1. LiBiCl2Br2 in Cmmm, sheet, 3 layers: r²SCAN+rVV10 cleavage energy 0.24 J/m²